Calculated properties

CsHTe (space group P21/m)
functional: DD-r2SCANH
calculated energy gap: 4.4 eV

MoLiPO (space group No. 51), (100) plane strained biaxially by +2.4%, remaining dimensions unchanged
functional: r²SCAN
calculated energy gap: 0.0 eV

Li2RhGa (space group F-43m), -1.2% biaxial strain in the (001) plane
functional: HSE06
calculated energy gap: 0.0 eV

In₂Al₃As₄Bi (space group No. 119)
functional: B1WC
calculated energy gap: 0.9 eV

PbHf₃ (space group No. 63)
functional: HSE06
calculated energy gap: 0.0 eV

TiWSSe₃ (space group No. 12)
functional: r2SCAN+D3(BJ)
calculated energy gap: 0.0 eV

CrSi (space group No. 14), uniaxial [100] strain of -3%, laterally clamped
functional: MGGAC
calculated energy gap: 0.0 eV
measured: unstrained CrSi (P213): band gap 0 eV (metallic, no gap)

ZrGeO4 (space group I41/a), -1% biaxial strain in the (001) plane
functional: PBEsol
calculated energy gap: 4.0 eV

Cr₂SrKRbO₈ (space group No. 160), (0001) biaxial strain, ε = +3%
functional: r²SCAN
calculated energy gap: 3.2 eV

δ-VN, P = 8 GPa
functional: GW (G0W0@PBEsol)
calculated energy gap: 0.0 eV
measured: VN (NaCl type, Fm-3m) at ambient pressure: band gap 0 eV (a metal, no gap)

Ni₃Pt₄Mo (space group No. 139), P = 6 GPa
functional: vdW-DF2
calculated energy gap: 0.0 eV

BiCoY₆Sb (space group No. 174), (10-10) biaxial strain, ε = +2%
functional: r²SCAN
calculated energy gap: 0.0 eV